Calculated properties

[a collision-limit estimate on PBE0-D3(BJ)] gas-phase reaction Pb(NMe2)3 → Pb(NMe2)2 + NMe2 (remark: not checked against measurements): upper bound on log10(k∞/s⁻¹) at 200 °C = 12.2
[PBEsol] polar o-Hf0.5Zr0.5O2 with 6.25% of the cations replaced by Sc and 1.56% of the O sites left vacant as compensation, (001) film, +2% biaxial strain, one Hf15Zr15Sc2O63 SQS (remark: not checked against measurements): orientationally averaged static dielectric constant, clamped cell = 26.4, out-of-plane static dielectric constant at fixed strain = 27.0, ⟨ε∞⟩ = 5.27, static dielectric constant for E ∥ a (long axis), clamped cell = 22.5, static dielectric tensor component ε22 at constant strain = 29.7, clamped static relative permittivity along the polar axis c = 27.0
[r2SCAN+rVV10] Al0.75Sc0.25N:B (8.33 cat%), layered hexagonal structure with the layers fixed flat, relaxed lattice parameters and positions (zero stress), one Al32Sc12B4N48 SQS, no configurational averaging: average volume per cation = 21.08 Å³, lattice constant ratio (c/a) = 1.297
[r2SCAN] sinoite (Si2N2O), oxygen divacancy (VO–VO), q = -2 (remark: such values missed their lab check): initial-state N 1s core-level binding energy shift relative to the pristine crystal for an atom 2.0 Å from the defect center = -1.43 eV, initial-state N 1s core-level binding energy shift relative to the pristine crystal for an atom 2.1 Å from the defect center = -1.72 eV, initial-state N 1s core-level binding energy shift relative to the pristine crystal for an atom 2.6 Å from the defect center = -1.37 eV, initial-state N 1s core-level binding energy shift relative to the pristine crystal for an atom 2.7 Å from the defect center = -1.48 eV, initial-state N 1s BE shift vs. pristine bulk (one atom at 3.1 Å from the defect center, lower-valued of 2 distinct environments there) = -1.15 eV, N 1s BE shift vs. defect-free bulk in the initial-state approximation (single atom 3.1 Å from the defect centre, higher-valued of 2 environments at this distance) = -1.05 eV
[PBE0-D3(BJ)] gaseous BiH2: dipole moment μ = 0.89 D, highest occupied molecular orbital (HOMO) energy = -6.08 eV, computed frontier orbital energy gap = 3.09 eV, zero-point vibrational energy (ZPVE) = 26.5 kJ/mol, entropy at 298 K and standard pressure = 243 J/(mol K), wavenumber of the strongest IR-active mode in the harmonic approximation = 1827 cm-1
[r2SCAN] amorphous In-Ga-Zn-O (In:Ga:Zn = 3:1:2), O atom (neighbours Zn at 1.92 Å (which has 4 O), Zn at 1.92 Å (4 O), In at 2.13 Å (6 O); 2.59 Å from the defect) with the most spin in its sphere at interstitial H (charge 0; as H on metal; nearest metals Zn at 1.7 Å, Zn at 1.8 Å, Zn at 3.0 Å, In at 3.6 Å and In at 3.7 Å) (remark: a learned potential made the glass; the structure isn't a minimum in HSE06; this form is never the stable one in HSE06): isotropic component of the ¹⁷O hyperfine tensor = -32.0 MHz, ¹⁷O hyperfine tensor eigenvalue closest to zero = 0.0 MHz, ¹⁷O hyperfine principal value (intermediate in magnitude) = 1.0 MHz, ¹⁷O hyperfine principal value (largest in magnitude) = -96.0 MHz
[r2SCAN+rVV10] dried amorphous SiO2, with strained, exposed Si and 1.4 free OH per nm², surface O atom (bonded to Si, and to Si of the adsorbate; 0.8 Å below the adsorbate-free surface's top heavy atom) beside reacted SiCl4 (split into Cl3Si (on O) and Cl (on Si)), coverage 0.69 per nm² (remark: one small patch, and a learned potential made the glass; the surface is metastable, as it has a lower form; other products may be lower): O–Si bond length = 1.63 angstrom, interatomic distance of the O-Si bond (substrate to adsorbate) = 1.60 angstrom
[r2SCAN+rVV10] the 180° domain wall on (31-40) in wurtzite ZnO, an IDB* with a kink every 3½ cells, whose step moves those kinks, at +3% biaxial strain across the polar axis: average bond length of Zn in the domain interior = 1.988 angstrom, Zn mean bond length (domain wall) = 1.991 angstrom, mean bond length of Zn at the moving wall's transition state = 1.995 angstrom
[scalar-relativistic MP2] single gas-phase pair of neutral Rb and Hg atoms, lowest state found, referenced to the free atoms (remark: not checked against measurements): pair interaction energy at an interatomic distance of 1.8 Å = 13.01 eV, pair interaction energy at an interatomic distance of 2 Å = 7.169 eV, pair interaction energy at an interatomic distance of 2.2 Å = 4.031 eV, pair interaction energy at an interatomic distance of 2.4 Å = 2.234 eV, pair interaction energy at an interatomic distance of 2.6 Å = 1.209 eV, pair interaction energy at an interatomic distance of 2.8 Å = 0.625 eV
[ωB97X-D3(BJ)] gaseous MoCl3(NMe2), name: trichloro(dimethylamido)molybdenum: widest angle at molybdenum between Mo–Cl and Mo–N bonds = 111 deg
[PBEsol on HSE06 geometries] Si, substitutional Ag dopant (AgSi), charge -1, spin 1, about C3v symmetry, nucleus: Si with 4 Si at 2.35 to 2.36 Å, 3.85 Å from the atom with the most spin, mean of 6 alike (remark: the ground state is unsure; the isotropic part lacks core polarization): ²⁹Si isotropic hyperfine coupling constant = -4.89 MHz, axial component b of the ²⁹Si hyperfine tensor (A∥ = a + 2b) = -1.69 MHz
[r2SCAN] WSi2 (I4/mmm), C11b structure, in tension along [001], other stresses relaxed (remark: past the first instability in r2SCAN): minimum phonon frequency over q-points commensurate with a small supercell at a tensile strain of 10% (excluding acoustic modes at Γ, imaginary given as negative) = -1.16 THz, minimum phonon frequency over q-points commensurate with a small supercell at a tensile strain of 15% (excluding acoustic modes at Γ, imaginary given as negative) = -3.29 THz